{"formula": "ReCl2Br2", "sg": "No. 71", "case": "Cl(Br)^{0} defect (site 1 of 2), 30-atom supercell, elemental reference states", "xc": "r2SCAN+D3(BJ)", "formation energy [eV]": -0.28}